DFT results

crystal, case, functional, remark, result
"4H-SiC:Zn (P63mc, [Zn] = 1.3×10²¹ cm⁻³, 2.78% of Si sites)", "ordered array of neutral impurities on hexagonal (h) sites, 4 nearest-neighbor C, pure host's r2SCAN lattice, local symmetry 3m, spin-orbit coupling neglected", TASK on r2SCAN geometries, "not checked against measurements; another form is close in energy, and other methods may prefer it; its carriers are neither clearly free nor bound", magnetic moment per dopant 1.91 μB; magnetic moment on Zn 0.18 μB; magnetic moment on Zn's neighbors 0.68 μB
"Zn-substituted cubic BN (F-43m) ([Zn] = 5.3×10²¹ cm⁻³, 6.25% of B sites)", "r2SCAN cell size and shape kept as before doping, periodically spaced neutral dopants, local point group -43m", DFT (r2SCAN), not checked against measurements; the moment in the relaxation may come from a coarse k-mesh, magnetic moment per dopant 0.92 μB
"Sn-doped InAlP2 (P-4m2, 3.12% of Al sites substituted, 3.4×10²⁰ cm⁻³)", "chemically ordered alloy, periodic neutral impurities, r2SCAN lattice of the undoped host, spin-orbit coupling neglected", LAK on r2SCAN geometries, not checked against measurements, magnetic moment per dopant 0.99 μB; magnetic moment on Sn 0.17 μB; magnetic moment on Sn's neighbors 0.33 μB
"substitutionally Ta-doped HfS2 (P-3m1, 2.08% of Hf sites, 3.1×10²⁰ cm⁻³)", "bulk layered host at its undoped r2SCAN+rVV10 lattice constants, regularly spaced neutral dopants, without spin-orbit effects", r2SCAN on r2SCAN+rVV10 geometries, not checked against measurements; its carriers are neither clearly free nor bound, magnetic moment per dopant 0.82 μB; magnetic moment on Ta 0.28 μB; magnetic moment on Ta's neighbors 0.01 μB
GaAs (F-43m) at 6.25% Pb occupancy of the Ga site (1.4×10²¹ Pb atoms per cm³), "periodic dopants in the neutral charge state, lattice vectors of the r2SCAN-relaxed undoped host, spin-orbit effects omitted", DFT (r2SCAN), not checked against measurements; its carriers are neither clearly free nor bound, magnetic moment per dopant 0.67 μB; magnetic moment on Pb 0.09 μB; magnetic moment on Pb's neighbors 0.25 μB
α-phase Ga2O3 (space group R-3c) with 3.12% of the Ga atoms replaced by Nb (1.3×10²¹ cm⁻³), "periodic dopants in the neutral charge state, lattice vectors of the r2SCAN-relaxed undoped host, spin-orbit effects omitted", DFT (r2SCAN), "not checked against measurements; dopant states pin the Fermi level, so the carrier count is an estimate", magnetic moment per dopant 1.93 μB; magnetic moment on Nb 1.45 μB; magnetic moment on Nb's neighbors 0.06 μB
Fd-3m Si_(1−x)Mg_x with x = 1.56% (7.7×10²⁰ substitutional Mg atoms per cm³), "periodic dopants in the neutral charge state, lattice vectors of the r2SCAN-relaxed undoped host, spin-orbit effects omitted", DFT (r2SCAN), not checked against measurements; its carriers are neither clearly free nor bound, magnetic moment per dopant 1.84 μB; magnetic moment on Mg 0.05 μB; magnetic moment on Mg's neighbors 0.36 μB
cubic BN (F-43m) with Si on 3.12% of the N sites (2.7×10²¹ cm⁻³), "periodic array of neutral dopants, at the undoped r2SCAN lattice, site symmetry 3m, no spin-orbit coupling", DFT (r2SCAN), "not checked against measurements; another form is close in energy, and other methods may prefer it", magnetic moment per dopant 1 μB; magnetic moment on Si 0.21 μB; magnetic moment on Si's neighbors 0.29 μB